Computed values

When YHf<sub>2</sub>Rh<sub>3</sub> in P4/mmm is calculated with PET-OMAD-S (machine-learned potential), the single-crystal elastic constant C44 is 40.00 GPa, the polycrystalline Poisson's ratio ν (Hill average) is 0.377, the aggregate compressional wave velocity V<sub>P</sub> is 4.006 km s⁻¹, the polycrystalline transverse sound velocity is 1.781 km s⁻¹ and the elastic-constant Debye temperature T<sub>D</sub> is 229.1 K.
We ran MACE-MPA-0 (machine-learned potential) on SrNiAgGa in R3m and found that its single-crystal elastic constant C44 is 16.17 GPa, its polycrystalline Poisson's ratio ν (Hill average) is 0.306, its aggregate compressional wave velocity V<sub>P</sub> is 3.601 km s⁻¹, its polycrystalline transverse sound velocity is 1.903 km s⁻¹ and its elastic-constant Debye temperature T<sub>D</sub> is 224.3 K.
When YRu<sub>2</sub>Ga<sub>3</sub> in P6/mmm is calculated with PET-MAD-S 1.6 (machine-learned potential), the single-crystal elastic constant C44 is 82.31 GPa, the polycrystalline Poisson's ratio ν (Hill average) is 0.302, the aggregate compressional wave velocity V<sub>P</sub> is 5.229 km s⁻¹, the polycrystalline transverse sound velocity is 2.786 km s⁻¹ and the elastic-constant Debye temperature T<sub>D</sub> is 360.7 K.
When BaAu2GaGe in I-4m2 is calculated with PET-MAD-S 1.6 (machine-learned potential), the single-crystal elastic constant C44 is 31.68 GPa, the polycrystalline Poisson's ratio ν (Hill average) is 0.331, the aggregate compressional wave velocity V<sub>P</sub> is 3.190 km s⁻¹, the polycrystalline transverse sound velocity is 1.603 km s⁻¹ and the elastic-constant Debye temperature T<sub>D</sub> is 187.8 K.
When CsK<sub>2</sub>AgO<sub>2</sub> in I4/mmm is calculated with PET-OMat-S (machine-learned potential), the single-crystal elastic constant C44 is 3.07 GPa, the polycrystalline Poisson's ratio ν (Hill average) is 0.370, the aggregate compressional wave velocity V<sub>P</sub> is 3.103 km s⁻¹, the polycrystalline transverse sound velocity is 1.411 km s⁻¹ and the elastic-constant Debye temperature T<sub>D</sub> is 162.0 K.
When TiRuV<sub>2</sub>N<sub>4</sub> in P3m1 is calculated with PET-OMat-S (machine-learned potential), the single-crystal elastic constant C44 is 41.15 GPa, the polycrystalline Poisson's ratio ν (Hill average) is 0.406, the aggregate compressional wave velocity V<sub>P</sub> is 7.120 km s⁻¹, the polycrystalline transverse sound velocity is 2.830 km s⁻¹ and the elastic-constant Debye temperature T<sub>D</sub> is 432.6 K.
When InBP2 in R3m is calculated with PET-OMAD-S (machine-learned potential), the single-crystal elastic constant C44 is 45.52 GPa, the polycrystalline Poisson's ratio ν (Hill average) is 0.284, the calculated Vickers hardness (empirical relation) is 6.724 GPa, the aggregate compressional wave velocity V<sub>P</sub> is 5.795 km s⁻¹, the polycrystalline transverse sound velocity is 3.185 km s⁻¹ and the elastic-constant Debye temperature T<sub>D</sub> is 405.3 K.
We ran PET-OMat-S (machine-learned potential) on Al<sub>4</sub>BAs<sub>3</sub>Sb<sub>2</sub> in R3m and found that its single-crystal elastic constant C44 is 28.51 GPa, its polycrystalline Poisson's ratio ν (Hill average) is 0.282, its calculated Vickers hardness (empirical relation) is 4.614 GPa, its aggregate compressional wave velocity V<sub>P</sub> is 5.008 km s⁻¹, its polycrystalline transverse sound velocity is 2.757 km s⁻¹ and its elastic-constant Debye temperature T<sub>D</sub> is 316.1 K.
When BaBe<sub>2</sub>As<sub>2</sub> in I4/mmm is calculated with MACE-MPA-0 (machine-learned potential), the single-crystal elastic constant C44 is 33.69 GPa, the polycrystalline Poisson's ratio ν (Hill average) is 0.300, the aggregate compressional wave velocity V<sub>P</sub> is 4.793 km s⁻¹, the polycrystalline transverse sound velocity is 2.564 km s⁻¹ and the elastic-constant Debye temperature T<sub>D</sub> is 312.1 K.
When Zn6HgSe3Te4 in R3m is calculated with Stillinger-Weber (force field), the single-crystal elastic constant C44 is 21.64 GPa, the polycrystalline Poisson's ratio ν (Hill average) is 0.331, the aggregate compressional wave velocity V<sub>P</sub> is 4.067 km s⁻¹, the polycrystalline transverse sound velocity is 2.046 km s⁻¹ and the elastic-constant Debye temperature T<sub>D</sub> is 229.1 K.
When Hg<sub>4</sub>SnGe<sub>3</sub>S<sub>4</sub> in P3m1 is calculated with PET-OMAD-S (machine-learned potential) (remark: doubtful: it relaxed to a cell whose proportions differ from the given one's by over 8%), the single-crystal elastic constant C44 is 10.62 GPa, the polycrystalline Poisson's ratio ν (Hill average) is 0.364, the aggregate compressional wave velocity V<sub>P</sub> is 2.302 km s⁻¹, the polycrystalline transverse sound velocity is 1.064 km s⁻¹ and the elastic-constant Debye temperature T<sub>D</sub> is 126.2 K.
When TiPdNiSn in F-43m is calculated with HSE, the single-crystal elastic constant C44 is 73.25 GPa and the polycrystalline Poisson's ratio ν (Hill average) is 0.413.
When MoRh<sub>2</sub>Al<sub>3</sub> in P4/mmm is calculated with PET-MAD-S 1.6 (machine-learned potential), the single-crystal elastic constant C44 is 118.6 GPa and the polycrystalline Poisson's ratio ν (Hill average) is 0.307.
When Ba5Sb2OSe in P4/mmm is calculated with MACE-MPA-0 (machine-learned potential), the single-crystal elastic constant C44 is 15.19 GPa, the polycrystalline Poisson's ratio ν (Hill average) is 0.257, the aggregate compressional wave velocity V<sub>P</sub> is 3.392 km s⁻¹, the polycrystalline transverse sound velocity is 1.939 km s⁻¹ and the elastic-constant Debye temperature T<sub>D</sub> is 190.7 K.
When Y<sub>3</sub>AgAl<sub>3</sub>Si<sub>2</sub> in P-62m is calculated with GGA-PBEsol, the single-crystal elastic constant C44 is 82.11 GPa, the polycrystalline Poisson's ratio ν (Hill average) is 0.244, the aggregate compressional wave velocity V<sub>P</sub> is 5.887 km s⁻¹, the polycrystalline transverse sound velocity is 3.427 km s⁻¹ and the elastic-constant Debye temperature T<sub>D</sub> is 421.2 K.
When HfPtSi in P6<sub>3</sub>mc is calculated with PET-OMat-S (machine-learned potential), the single-crystal elastic constant C44 is 86.05 GPa, the polycrystalline Poisson's ratio ν (Hill average) is 0.312, the aggregate compressional wave velocity V<sub>P</sub> is 4.455 km s⁻¹, the polycrystalline transverse sound velocity is 2.326 km s⁻¹ and the elastic-constant Debye temperature T<sub>D</sub> is 301.2 K.